DFT results

In<sub>2</sub>Al [C2/c], (001)-oriented surface, 11.1 Å film by HSE06 hybrid DFT (remark: doubtful: it includes the strain energy of another functional's geometry) => surface energy γ 0.50 J/m²
ZrNb<sub>3</sub>C<sub>3</sub> [R3m], (11-20)-oriented surface, 7.9 Å film by HSE06 hybrid DFT (remark: doubtful: it includes the strain energy of another functional's geometry) => surface energy γ 3.04 J/m²
CaBi<sub>2</sub>O<sub>4</sub> [Fdd2], (010)-oriented surface, 11.9 Å film by r2SCAN meta-GGA (remark: doubtful: it includes the strain energy of another functional's geometry) => surface energy γ 0.46 J/m²
Mg<sub>4</sub>Rh<sub>2</sub>Ag<sub>3</sub> [P-3m1], (10-10)-oriented surface, 7.7 Å film by DFT (PBEsol) => surface energy γ 1.52 J/m²
FrCuAs [C2/m], (110)-oriented surface, 11.9 Å film by r2SCAN meta-GGA => surface energy γ 0.59 J/m²
CaAs<sub>2</sub> [Pnma], (001)-oriented surface, 20.7 Å film by mBEEF (remark: doubtful: it includes the strain energy of another functional's geometry) => surface energy γ 0.66 J/m²
Ti [R-3m], (11-20) surface, 4.3 Å film by PET-OMat-S (machine-learned potential) => surface energy γ 1.74 J/m²; vs measured: Ti (P63/mmc): mean surface energy = 1.7 J/m²
PbSnSe<sub>2</sub> [R-3m], (11-20)-oriented surface, 10.6 Å film by DFT (PBEsol) => surface energy γ 0.47 J/m²
TiNi<sub>2</sub>Si<sub>3</sub> [I4/mmm], (101)-oriented surface, 7.3 Å film by AM05 (remark: doubtful: it includes the strain energy of another functional's geometry) => surface energy γ 2.14 J/m²
Sr<sub>2</sub>SbBr [R-3m], (11-20)-oriented surface, 7.1 Å film by r2SCAN meta-GGA => surface energy γ 0.64 J/m²
TiVGe [P4/nmm], (001)-oriented surface, 14.0 Å film by MACE-MPA-0 (machine-learned potential) => surface energy γ 1.73 J/m²
SrRh<sub>2</sub>As<sub>2</sub> [I4/mmm], (101)-oriented surface, 7.6 Å film by DFT (PBEsol) => surface energy γ 0.93 J/m²
BaCu<sub>2</sub>HfSe<sub>4</sub> [I222], (001)-oriented surface, 4.2 Å film by HSE06 hybrid DFT => surface energy γ 0.18 J/m²
ScNi3Ga2 [P63/mmc], (10-10) surface, 3.5 Å film by r2SCAN meta-GGA => surface energy γ 1.92 J/m²
Nb<sub>5</sub>W<sub>4</sub>Mo [P4/mmm], (110)-oriented surface, 4.5 Å film by HSE06 hybrid DFT (remark: doubtful: it includes the strain energy of another functional's geometry) => surface energy γ 3.04 J/m²
MgRuIrGe [F-43m], (110)-oriented surface, 6.4 Å film by WC (remark: doubtful: it includes the strain energy of another functional's geometry) => surface energy γ 1.79 J/m²
Dy<sub>2</sub>O<sub>2</sub>S [P-3m1], (11-20)-oriented surface, 3.8 Å film by DFT (PBEsol) => surface energy γ 1.09 J/m²
Nb<sub>2</sub>Ru<sub>6</sub>B [Fm-3m], (111)-oriented surface, 4.5 Å film by r2SCAN+D3(BJ)-ATM => surface energy γ 3.00 J/m²
Mg<sub>3</sub>AuAg<sub>2</sub> [P4/mmm], (101)-oriented surface, 9.3 Å film by r2SCAN+rVV10 (remark: doubtful: it includes the strain energy of another functional's geometry) => surface energy γ 1.29 J/m²
BaIrAs<sub>2</sub> [Cmcm], (100)-oriented surface, 11.5 Å film by r2SCAN+D3(BJ)-ATM+SOC (remark: doubtful: it includes the strain energy of another functional's geometry) => surface energy γ 1.04 J/m²
LaO [I-43m], (001)-oriented surface, 11.1 Å film by MACE-MPA-0 (machine-learned potential) => surface energy γ 0.40 J/m²
Hg<sub>2</sub>As<sub>3</sub>Br [C2/c], (100)-oriented surface, 8.0 Å film by r2SCAN meta-GGA => surface energy γ 0.31 J/m²
Mg<sub>2</sub>AuAg [Fm-3m], (110)-oriented surface, 4.6 Å film by r2SCAN meta-GGA => surface energy γ 0.92 J/m²
ScHfCo<sub>2</sub> [P4/mmm], (110)-oriented surface, 6.6 Å film by DFT-LDA (remark: doubtful: it includes the strain energy of another functional's geometry) => surface energy γ 2.28 J/m²
Au<sub>8</sub>Ag<sub>3</sub>Ga<sub>2</sub> [Cmmm], (110)-oriented surface, 7.0 Å film by HSE06 hybrid DFT (remark: doubtful: it includes the strain energy of another functional's geometry) => surface energy γ 0.69 J/m²
Y2CoZn [Fm-3m], (110) surface, 4.8 Å film by MACE-MPA-0 (machine-learned potential) => surface energy γ 0.82 J/m²
BaAg<sub>2</sub>Bi<sub>2</sub> [P4/nmm], (100)-oriented surface, 9.9 Å film by SevenNet-0 (machine-learned potential) => surface energy γ 0.29 J/m²
La<sub>3</sub>ZnIn<sub>2</sub> [P4/mmm], (110)-oriented surface, 5.3 Å film by r2SCAN+SOC (remark: doubtful: it includes the strain energy of another functional's geometry) => surface energy γ 0.81 J/m²
AgCuF<sub>6</sub> [R-3], (10-10)-oriented surface, 4.5 Å film by r2SCAN+rVV10 (remark: doubtful: it includes the strain energy of another functional's geometry) => surface energy γ 0.66 J/m²
Sn<sub>5</sub>SSe<sub>4</sub> [C2/m], (100)-oriented surface, 12.1 Å film by DFT-LDA (remark: doubtful: it includes the strain energy of another functional's geometry) => surface energy γ 0.49 J/m²
zeta-V<sub>4</sub>C<sub>3</sub>, (10-11)-oriented surface, 12.5 Å film by r2SCAN meta-GGA => surface energy γ 3.60 J/m²
La<sub>4</sub>RuAu [C2/c], (110)-oriented surface, 13.9 Å film by PET-OMAD-S (machine-learned potential) => surface energy γ 0.66 J/m²